According to TM, orthorhombic Hf₂Ir₂CoNiAlGa (space group I2₁2₁2₁) (remark: doubtful: it includes the strain energy of another functional's geometry) has a ΔE_mix vs. P-4m2 Hf₂Ir₂CoNiAl₂ and P-4m2 Hf₂Ir₂CoNiGa₂ of -2.068 meV atom⁻¹.